compound; space group; lab value; functional; result
TaVH4; I41/amd, no. 141; -; r²SCAN; "density 9.22 g cm⁻³; cohesive energy 3.86 eV/atom; total density of states (TDOS) at EF 0.369 per eV per atom"
monticellite (calcium magnesium orthosilicate); Pnma, no. 62; density = 3.2 g/cm³ (monticellite, natural mineral, specific gravity); r²SCAN; "density 3.06 g cm⁻³; energy relative to the most stable decomposition products -14 meV atom⁻¹; cohesive energy 6.05 eV/atom"
ScAuGe; P63mc, no. 186; -; GGA-PBEsol; "density 9.57 g cm⁻³; total density of states (TDOS) at EF 0.21 per eV per atom"
ZnGaON; P3m1, no. 156; -; r²SCAN; "density 5.93 g cm⁻³; energy relative to the most stable decomposition products -9 meV atom⁻¹; cohesive energy 4.14 eV/atom"